DFT results

DFT-PBEsol run on monoclinic Sn5GeSiC (space group Pm, #6) finished: nearest-neighbor distance averaged over Ge atoms = 2.542 Å, nearest-neighbor distance averaged over Sn atoms = 2.472 Å
DFT-PBEsol run on monoclinic SnGe5SiC (space group Pm, #6) finished: nearest-neighbor distance averaged over Ge atoms = 2.312 Å, nearest-neighbor distance averaged over Sn atoms = 2.317 Å
DFT (r2SCAN) run on orthorhombic ordered LaRu2Si0.5Ge1.5N (space group Amm2, #38) finished: nearest-neighbor distance averaged over Ge atoms = 1.863 Å
DFT (r2SCAN) run on monoclinic Sn2GeSi6C (space group Cm, #8) finished: nearest-neighbor distance averaged over Ge atoms = 2.194 Å, nearest-neighbor distance averaged over Sn atoms = 2.210 Å